First-principles data

r2SCAN-D4//ωB97X-D3(BJ) gives the gas-phase electron-impact dissociative ionization e + CoCl2(NH2) → CoCl2⁺ + NH2 + 2e (remark: not checked against measurements) a thermochemical threshold energy at 0 K of 11.89 eV.
r2SCAN-D4//ωB97X-D3(BJ) predicts that the electron-attachment-induced cleavage of vapor-phase GaFBr2 into neutral GaBr2 and the atomic fluorine anion (remark: not checked against measurements) has a thermochemical threshold energy at 0 K of 1.76 eV.
ωB97M-V//ωB97X-D3(BJ) gives the gas-phase electron-impact dissociative ionization e + Ca(OH)2 → Ca(OH)⁺ + OH + 2e (remark: not checked against measurements) a thermochemical threshold energy at 0 K of 10.05 eV.
PBE0-D3(BJ)//ωB97X-D3(BJ) predicts that the gas-phase electron-impact dissociative ionization e + Si3H8 → Si2H5⁺ + SiH3 + 2e (remark: not checked against measurements) has a thermochemical threshold energy at 0 K of 10.85 eV.
ωB97M-V//ωB97X-D3(BJ) gives the gas-phase dissociative electron attachment e⁻ + GaCl2(NMe3) → GaCl(NMe3)⁻ + Cl (remark: not checked against measurements) a thermochemical threshold energy at 0 K of 2.75 eV.
PBE0-D3(BJ)//ωB97X-D3(BJ) predicts that the gas-phase dissociative electron attachment e⁻ + SbCl → Sb + Cl⁻ (remark: not checked against measurements) has a thermochemical threshold energy at 0 K of -0.34 eV.
PBE0-D3(BJ)//ωB97X-D3(BJ) gives the gas-phase dissociative ionization e⁻ + SiH2(OMe2) → SiH(OMe2) + H⁺ + 2 e⁻ (remark: not checked against measurements) a thermochemical threshold energy at 0 K of 16.79 eV.
B2GP-PLYP-D3(BJ)//ωB97X-D3(BJ) gives the gas-phase dissociative ionization e⁻ + Ru(CO)3(thf) → Ru(CO)3⁺ + THF + 2 e⁻ (thf: tetrahydrofuran) (remark: not checked against measurements) a thermochemical threshold energy at 0 K of 9.24 eV.
r2SCAN-D4//ωB97X-D3(BJ) gives the gas-phase dissociative electron attachment e⁻ + ZrCl(NMe2)2 → ZrCl(NMe2)⁻ + NMe2 (remark: not checked against measurements) a thermochemical threshold energy at 0 K of 3.12 eV.
PBE0-D3(BJ)//ωB97X-D3(BJ) gives the gas-phase ion-pair formation e⁻ + GeMe3(NHtBu) → GeMe2(NHtBu)⁺ + CH3⁻ + e⁻ (remark: not checked against measurements) a thermochemical threshold energy at 0 K of 8.92 eV.
r2SCAN-D4//ωB97X-D3(BJ) gives the gas-phase dissociative electron attachment e⁻ + PbMe → Pb⁻ + CH3 (remark: not checked against measurements) a thermochemical threshold energy at 0 K of 0.79 eV.
r2SCAN-D4//ωB97X-D3(BJ) predicts that the electron-attachment-induced cleavage of vapor-phase CBrI2 into neutral CBrI and the atomic iodine anion (remark: not checked against measurements) has a thermochemical threshold energy at 0 K of -1.09 eV.
PBE0-D3(BJ)//ωB97X-D3(BJ) predicts that the gas-phase dissociative ionization e⁻ + AlH(NMe3) → AlH⁺ + NMe3 + 2 e⁻ (remark: not checked against measurements) has a thermochemical threshold energy at 0 K of 8.88 eV.
B2GP-PLYP-D3(BJ)//ωB97X-D3(BJ) predicts that gas-phase NH2⁺ formation via e⁻ + ZrCl2(NH2)2 → ZrCl2(NH2) + NH2⁺ + 2e⁻ (remark: not checked against measurements) has a thermochemical threshold energy at 0 K of 15.33 eV.
PBE0-D3(BJ)//ωB97X-D3(BJ) predicts that dissociative electron capture by gaseous SbHF2 to give SbF2⁻ and atomic hydrogen (remark: not checked against measurements) has a thermochemical threshold energy at 0 K of 1.26 eV.
ωB97M-V//ωB97X-D3(BJ) predicts that the gas-phase dissociative electron attachment e⁻ + TeH(tBu) → Te(tBu)⁻ + H (remark: not checked against measurements) has a thermochemical threshold energy at 0 K of 0.94 eV.